First-principles data

crystal	symmetry	method	remark	electronic density of states near the Fermi level (within about 0.4 eV) [states/eV per atom]
tetragonal Mg₃W₂N₆	No. 139	TASK	-	0.059
hexagonal TaMo₃Se₈	No. 187	GFN1-xTB (tight binding)	doubtful: it relaxed to a cell whose proportions differ from the given one's by over 8%	0.338